Calculated properties

According to DFT-r2SCAN, NbNiAs [Pnma] has a net spin moment of 0.00 μ_B/atom.